Computed values

[r²SCAN] Cs2CdSeSO6 (space group R3m): mean atomic volume = 18 Å³ per atom
[rVV10] NbWS4 (space group P-6m2): mean atomic volume = 19 Å³ per atom